Task: estimate the binary-encounter-Bethe (BEB) theory on G0W0 levels//ωB97X-D3(BJ) result for gaseous GaHMeCl (name: chlorohydrido(methyl)gallium) (remark: not checked against measurements).
Answer: electron energy at which the ionization cross section peaks 71 eV

Q: What does HSE06 give for an O vacancy with added F near the interface of amorphous HfO2 on amorphous SiO2 (model 2) (0.3 Å into the amorphous HfO2 from interface 1) (remark: one site in one model; a lower structure may be missing; not checked against measurements)?
A: The E_bind (> 0 if bound) relative to interstitial F 5.5 Å into amorphous SiO2, E_F at VBM (a-HfO2) is 1.77 eV and the binding energy relative to interstitial F 5.5 Å into amorphous SiO2, bound positive, midgap Fermi level of amorphous HfO2 is 3.02 eV.

Q: What does PBEsol on HSE06 geometries give for F on O's site next to interstitial H in ZrSiO4 in I41/amd (charge -1, spin 1/2, about C1 symmetry, nucleus: Zr with 7 O at 2.19 to 2.35 Å and 1 F at 2.30 Å, with the most spin) (remark: hardly checked against measurements for such a metal; much of the isotropic part may be the PAW potential's error; the isotropic part is numerically unsure by about 3 MHz; the orbital term is left out, and may be large; the isotropic part lacks core polarization)?
A: The isotropic component of the ⁹¹Zr hyperfine tensor is 73.3 MHz.

Task: estimate the transition-state theory with Eckart tunneling on PW6B95-D3(BJ)//ωB97X-D3(BJ) result for the gas-phase ligand exchange GeCl3CH3 + Al(CH3)3 → GeCl2(CH3)2 + Al(CH3)2Cl (remark: not checked against measurements).
Answer: log10 k at 100 °C (high-pressure limit, k in cm³ molecule⁻¹ s⁻¹) -22.7, log10 k at 200 °C (high-pressure limit, k in cm³ molecule⁻¹ s⁻¹) -21.2, log10 k at 300 °C (high-pressure limit, k in cm³ molecule⁻¹ s⁻¹) -20.2 and log10 k at 400 °C (high-pressure limit, k in cm³ molecule⁻¹ s⁻¹) -19.4

Q: What does HSE06-D3(BJ)//r2SCAN+rVV10 give for the etch step (*Ge)(*GeH)2Ge• + CHF3(g) → (*Ge)(*GeH)2GeF + CHF2(g) (the dangling bond taking F from CHF3) on Ge(110) surface with each topmost Ge atom bonded to one H atom (1.36 nm² supercell) (remark: not checked against measurements)?
A: The binding energy of the reactant to the surface (negative if bound) is -0.17 eV, the reaction energy ΔE_r (free reactants → free products) is 0.67 eV, the ΔE_rxn from isolated reactants to adsorbed products (before desorption) is 0.54 eV and the desorption energy E_des of the volatile product is 0.13 eV.

Q: What does r2SCAN+rVV10 give for In-doped polar orthorhombic HfO2 (Pca2₁) with In on 6.25% of cation sites and charge-compensating vacancies on 1.56% of O sites (ε_xx = ε_yy = 0% referred to the polar phase's (111) plane, this phase's own lowest-energy orientation, one SQS realization, Hf30In2O63)?
A: The average volume per cation is 33.31 Å3 and the mean biaxial stress (tension positive) is 0.2 GPa.

Q: What does r2SCAN give for diffusion of the pair of substitutional S and a vacancy on Ni sites along the Σ5 (310)[001] symmetric tilt grain boundary in fluorite NiSi2 (remark: not checked against measurements; the defect's lowest form includes an antisite, and might come apart)?
A: The defect segregation energy with respect to bulk NiSi2 (negative = bound) is -2.99 eV.

Task: estimate the HSE06 result for a Ni-for-Sn substitution (Ni_Sn) in cassiterite (SnO2) (total magnetic moment 1 μB for q = +1 and 0 μB for q = 0) (remark: such values missed their lab check).
Answer: ħΩ (charge +1, +1/0 configuration coordinate) 27 meV, Franck–Condon shift d_FC in charge state 0, from the geometry of charge state +1 1.08 eV, Huang–Rhys factor in charge state 0, starting from the geometry of charge state +1 28, ħΩ (charge 0, +1/0 configuration coordinate) 32 meV and 0 K emission peak width (FWHM) for capture of a CBM electron by the +1 charge state 0.50 eV

Q: What does LDA give for GaN in the NaCl (B1) structure containing 25% magnesium and 8.33% molybdenum on the metal sites (fully relaxed, single Ga32Mg12Mo4N48 SQS) (remark: the same calculation in r2SCAN+rVV10 missed its lab check)?
A: The total energy difference with respect to the wurtzite phase is 370.4 meV per formula unit.

Q: What does HSE06 give for Pt on Ga's site in zinc-blende GaP in F-43m (charge +1, spin 1, about Cs symmetry, nucleus: Pt with 4 P at 2.31 to 2.34 Å, part of the defect and with the most spin) (remark: transition-metal guests' couplings missed their lab check; the ground state is unsure; much of the isotropic part may be the PAW potential's error; the orbital term is left out, and may be large)?
A: The ¹⁹⁵Pt principal hyperfine coupling constant (smallest in magnitude) is -378 MHz, the principal component of A(¹⁹⁵Pt) with the middle absolute value is -461 MHz, the largest-magnitude principal value of the ¹⁹⁵Pt hyperfine tensor is -767 MHz and the core-polarisation contribution to the ¹⁹⁵Pt Fermi-contact hyperfine constant is -380 MHz.

Q: What does r2SCAN+rVV10 give for Ca-doped polar orthorhombic ZrO2 (Pca2₁) with Ca on 6.25% of cation sites and charge-compensating vacancies on 3.12% of O sites ((001) film with ε_xx = ε_yy = +2% in the film plane, one Zr30Ca2O62 SQS supercell, homogeneous reversal via space group Pbcm, O atoms traversing the cation planes) (remark: this method missed its lab check; the polar phase is strongly distorted; real films switch at far lower fields)?
A: The ideal coercive field from the steepest point of the switching energy profile, forward is 15.0 MV/cm and the backward intrinsic coercive field (maximum-slope estimate from the switching path) is 16.9 MV/cm.

Task: estimate the r2SCAN+rVV10 result for the ligand transfer F* + BCl3 → Cl* + BFCl2, which hands Cl to a top Sc atom (originally bonded to 5 F; already with 2 Cl in place of as many F) on 5-fold site on the ScF3(100) surface (surface unit cell of 1.62 nm²) (remark: other bonds change too).
Answer: zero-point vibrational energy correction to the overall reaction energy, separated reactants to separated products 0.02 eV

Task: estimate the DD-RSH-CAM result for a Sn-for-Ga substitution (Sn_Ga) in luzonite Ga0.75Al0.25As (chemically ordered alloy) (remark: a less sure level; may be too deep; this method missed its lab check).
Answer: (+1/0) charge transition level above the VBM 1.87 eV and (+1/0) charge transition level below the CBM 0.02 eV

Task: estimate the RPBE result for interfacial diffusion of C at the Ir(111)/TaN(0001) coincidence interface with Ta-terminated WC-type TaN (16:13 heterointerface supercell, azimuthal angle 13.9°, misfit strain of 2.7% and 2.7% accommodated in TaN) (remark: the same calculation in r2SCAN missed its lab check; an idealized interface).
Answer: diffusion barrier of interstitial C along [-101] 2.48 eV and diffusion barrier of interstitial C along [1-21] 2.48 eV

Task: estimate the RPBE//r2SCAN+rVV10 result for the reaction S(g) → S(surface) on S/Ru(10-10) with 1.1 S atoms nm⁻² adsorbed on the originally clean surface (surface unit cell of 0.92 nm²) (remark: r2SCAN+rVV10 missed its lab check; r2SCAN+rVV10's magnetism here may be an artefact).
Answer: coverage-averaged reaction energy, 0 → this coverage -5.36 eV

Q: What does HSE06 on r2SCAN geometries give for an H atom (of a hydroxyl; nearest O at 0.977 and 1.82 Å; its O has Ga at 1.88 Å (which has 5 O), Ga at 1.88 Å (5 O)) at interstitial H (charge -1; as a hydroxyl; nearest metals Ga at 2.4 Å, Ga at 2.4 Å, Ga at 2.5 Å, In at 2.6 Å and Ga at 3.1 Å) in amorphous In-Ga oxide (In:Ga = 1:2) (remark: such values missed their lab check, which had only other elements; a learned potential made the glass; metals trap two of the electrons, and in HSE06 such forms are almost never as stable as charge +1; includes a lasting rearrangement of the glass)?
A: The nuclear quadrupole coupling constant C_Q of ²H is 0.246 MHz and the quadrupolar asymmetry parameter η_Q is 0.12.